Computed values

optB88-vdW on rev-vdW-DF2 geometries run on bare W(110) surface, ordered monolayer of the sulfonic acid C8H18O3S (R-SO3H → RSO3* + ½ H2, R = octyl), Γ = 3.54 molecules nm⁻², 1/cell (remark: this kind of calculation missed its lab check; such changes were mostly too negative; noisy by about 0.05 eV) finished: change in work function after coating (Δφ) = -3.07 eV
optB88-vdW on rev-vdW-DF2 geometries run on pristine (-111) facet of monoclinic-phase HfO2, ordered monolayer of the carboxylic acid C13H23F3O2 (R-COOH → RCOO* + H*, R = 12,12,12-trifluorododecyl, H* on a surface anion), Γ = 4.58 molecules nm⁻², 2/cell (remark: this kind of calculation missed its lab check; such changes were mostly too negative) finished: WF shift vs. uncoated substrate (flat-band vacuum-level step) = 1.28 eV
optB88-vdW on rev-vdW-DF2 geometries run on bare Cu(111) surface, ordered monolayer of the thiol C11H22S (R-SH → RS* + ½ H2, R = undec-10-enyl), Γ = 5.21 molecules nm⁻², 2/cell (remark: this kind of calculation missed its lab check; without the metal adatoms that real thiolates bind; such changes were mostly too negative; noisy by about 0.05 eV) finished: change in work function after coating (Δφ) = -1.08 eV
rev-vdW-DF2 run on Al2O3(0001) (α phase, clean surface), ordered monolayer of the thiol C12H26S (R-SH → RS* + H*, R = dodecyl, H* on a surface anion), Γ = 5.11 molecules nm⁻², 1/cell (remark: this kind of calculation missed its lab check; such changes were mostly too negative) finished: WF shift vs. uncoated substrate (flat-band vacuum-level step) = 0.63 eV
r2SCAN+rVV10 on rev-vdW-DF2 geometries run on pristine anatase TiO2(101), ordered monolayer of the thiol C12H10S (R-SH → RS* + H*, R = biphenyl-4-yl, H* on a surface anion), Γ = 2.58 molecules nm⁻², 1/cell (remark: this kind of calculation missed its lab check; such changes were mostly too negative) finished: WF shift vs. uncoated substrate (flat-band vacuum-level step) = -0.34 eV
BEEF-vdW on rev-vdW-DF2 geometries run on bare Ru(0001) surface, ordered monolayer of the thiol C10H5F17S (R-SH → RS* + ½ H2, R = 1H,1H,2H,2H-perfluorodecyl), Γ = 2.27 molecules nm⁻², 1/cell (remark: this kind of calculation missed its lab check; such changes were mostly too negative) finished: change in work function after coating (Δφ) = -0.21 eV
rev-vdW-DF2 run on bare Mo(110), ordered monolayer of the alcohol C18H38O (R-OH → RO* + ½ H2, R = octadecyl), 4.09 molecules per nm², 2 per cell (remark: this kind of calculation missed its lab check; such changes were mostly too negative) finished: change in work function after coating (Δφ) = -1.98 eV
r2SCAN+rVV10 on rev-vdW-DF2 geometries run on pristine (001) facet of monoclinic-phase WO3, ordered monolayer of the phosphonic acid C4H11O3P (R-PO(OH)2 → RPO3H* + H*, R = butyl, H* on a surface anion), Γ = 3.69 molecules nm⁻², 2/cell (remark: this kind of calculation missed its lab check; such changes were mostly too negative; protons moved, so the layer isn't quite the equation's product) finished: WF shift vs. uncoated substrate (flat-band vacuum-level step) = -1.89 eV
optB88-vdW on rev-vdW-DF2 geometries run on unmodified TiN (100) surface, ordered monolayer of the carboxylic acid C3H6O2 (R-COOH → RCOO* + ½ H2, R = ethyl), Γ = 4.48 molecules nm⁻², 2/cell (remark: this kind of calculation missed its lab check; such changes were mostly too negative; noisy by about 0.05 eV) finished: change in work function after coating (Δφ) = 0.15 eV
rev-vdW-DF2 run on bare Co(0001) surface, ordered monolayer of the thiol C4H10S (R-SH → RS* + ½ H2, R = butyl), Γ = 5.44 molecules nm⁻², 2/cell (remark: this kind of calculation missed its lab check; such changes were mostly too negative) finished: change in work function after coating (Δφ) = -1.67 eV